| Compound | Symmetry | Case | Method | Theoretical bandgap energy [eV] |
|---|---|---|---|---|
| Mg3STe2 (11-20) surface | P3m1, #156 | t_film = 4.4 Å | PBEsol | 2.66 |